First-principles data

With HSE06, we obtain for Ag2CdSiSe2S2 (Pc) a calculated minimum direct band gap of 2.27 eV and a calculated energy gap including spin-orbit interaction of 2.11 eV.